First-principles data

1. Ir2 Mg1 Sn1 (No. 225): r2SCAN Bader partial charge averaged over Mg sites 1.64 e, Bader partial charge averaged over Ir sites -1.29 e, Bader partial charge averaged over Sn sites 0.95 e
2. MgNiCo3O8 (R-3m): r2SCAN+U V_zz at the Mg nucleus -1.20 ×10²¹ V/m², quadrupole asymmetry parameter for magnesium 0.00, Mg quadrupolar coupling magnitude 5.79 MHz, highest Mg NQR frequency 1.74 MHz, V_zz at the Ni nucleus 0.61 ×10²¹ V/m², quadrupole asymmetry parameter for nickel 0.00
3. Na1 P2 S6 Yb1 (No. 2): r2SCAN+rVV10 shortest P–S bond length 1.98 Å, shortest Yb–S bond length 2.79 Å, shortest Na–S bond length 2.83 Å
4. Pd3 Pt2 Sr1 (No. 191): r2SCAN spectral width of the hyperbolic regime 0.00 eV, mean imaginary part of the interband dielectric function from 800 to 2500 nm 41
5. B1 Ni4 P1 (No. 123): r2SCAN number of electrons in occupied 3d states per Ni atom 8.8, Ni 3d-band center vs. E_F (occupied states) -2.71 eV, number of electrons in occupied 2p states per B atom 2.8, B 2p-band center vs. E_F (occupied states) -4.63 eV, number of electrons in occupied 3p states per P atom 3.8, P 3p-band center vs. E_F (occupied states) -5.99 eV
6. CaAl2Si6O16·5H2O (P21): r2SCAN shifted to the HSE06 gap long-wavelength refractive index 1.49, high-frequency relative permittivity 2.22, index of refraction at 589 nm 1.50, optical birefringence (λ → ∞) 0.009, birefringence value (Δn) at λ = 589 nm 0.009, V_d 84; vs experiment: refractive index = 1.498 (goosecreekite, at 589 nm)
7. KHgSbS3 (C2/c): r2SCAN+rVV10 shifted to the HSE06 gap long-wavelength refractive index 2.47, high-frequency relative permittivity 6.12, index of refraction at 589 nm 2.68, optical birefringence (λ → ∞) 0.145, birefringence value (Δn) at λ = 589 nm 0.140, V_d 8.0
8. U2TaS6 (P21/c): r2SCAN shortest Ta–S bond length 2.43 Å, shortest U–S bond length 2.70 Å
9. YSbO4 (P-1): r2SCAN conduction-band effective mass 2° off the bc-plane normal 0.49 mₑ, effective electron mass at 3° to the b* axis 0.56 mₑ, m_e* at 3° from c 0.66 mₑ
10. C10H10ClNO3 (No. 4): r2SCAN+rVV10 electron effective mass m_e* along the a direction 2.1 mₑ, electron effective mass along b 4.5 mₑ
11. Pd2 Rh1 Sn1 (No. 123): r2SCAN ρ × λ (worst axis) 10.6 ×10⁻¹⁶ Ω m²
12. alpha-cadmium tellurite: r2SCAN number of electrons in occupied 2p states per O atom 5.1, band center ε_2p − E_VBM of occupied O states -2.54 eV